DFT results

Q: What does LAK on r2SCAN geometries give for an O atom (bonded to 2 Ga and 1 Zn; to 2 Ga and 2 Zn without the defect; 2.37 Å from the defect) at an O vacancy (charge +2; the missing O was bonded to 2 Ga and 1 Zn; nearest metals Ga at 2.1 Å, Ga at 2.7 Å, Zn at 2.7 Å, Ga at 3.4 Å and Zn at 3.9 Å) in a-InGaZnO₄ (cooling rate 270 K/ps) (remark: such values missed their lab check; a learned potential made the glass; the sign means little, as η is near 1)?
A: The oxygen-17 quadrupolar coupling C_Q is 4.69 MHz.